{"formula": "ScTiTaO6", "sg": "P-31c", "xc": "DFT-r2SCAN", "enthalpy of formation [eV per atom]": -3.41}
{"formula": "Ca4BiS2Cl", "sg": "I4/mmm", "xc": "DFT-r2SCAN", "enthalpy of formation [eV per atom]": -1.97}
{"formula": "HfIr6Sn", "sg": "Amm2", "xc": "PET-MAD-S 1.6 (machine-learned potential)", "enthalpy of formation [eV per atom]": -0.42}
{"formula": "TaTiN", "sg": "P4/nmm", "xc": "DFT-PBEsol", "enthalpy of formation [eV per atom]": -0.92}
{"formula": "MgHg2S3", "sg": "P-3m1", "xc": "DFT-HSE06", "remark": "doubtful: it includes the strain energy of another functional's geometry", "enthalpy of formation [eV per atom]": -0.47}
{"formula": "Ti2Zn3Al3", "sg": "Pmmm", "xc": "DFT (LDA)", "remark": "doubtful: it includes the strain energy of another functional's geometry", "enthalpy of formation [eV per atom]": -0.39}
{"formula": "RbRhS2", "sg": "R-3m", "xc": "RPA@r2SCAN", "remark": "doubtful: it includes the strain energy of another functional's geometry", "enthalpy of formation [eV per atom]": -0.94}
{"formula": "OsNi6Cu", "sg": "P4/mmm", "xc": "vdW-DF-cx", "remark": "doubtful: it includes the strain energy of another functional's geometry", "enthalpy of formation [eV per atom]": 0.06}
{"formula": "MgCeCu2", "sg": "P63/mmc", "xc": "DFT-r2SCAN", "enthalpy of formation [eV per atom]": -0.08}
{"formula": "Fe5CoGa2", "sg": "Pbam", "xc": "BEEF-vdW", "remark": "doubtful: it includes the strain energy of another functional's geometry", "enthalpy of formation [eV per atom]": -0.12}
{"formula": "Sc3SnO2", "sg": "P63/mmc", "xc": "rMS-RPBEl", "enthalpy of formation [eV per atom]": -2.00}
{"formula": "VS3", "sg": "P-1", "xc": "r2SCAN+rVV10", "remark": "doubtful: it includes the strain energy of another functional's geometry", "enthalpy of formation [eV per atom]": -0.88}
{"formula": "Cd3Sn2S3Te2", "sg": "R3m", "xc": "PET-OMAD-S (machine-learned potential)", "enthalpy of formation [eV per atom]": -0.39}
{"formula": "Sr2MgCd3", "sg": "Cm", "xc": "DFT-r2SCAN", "enthalpy of formation [eV per atom]": -0.31}
{"formula": "lead selenide (PbSe)", "sg": "Pm-3m", "xc": "DFT-r2SCAN", "enthalpy of formation [eV per atom]": -0.42, "experimental value": "PbSe (Fm-3m): formation enthalpy -102.9 kJ/mol (298 K)"}
{"formula": "CuCrCl3Br", "sg": "P1", "xc": "PET-OMat-S (machine-learned potential)", "remark": "not the ground state", "enthalpy of formation [eV per atom]": -0.86}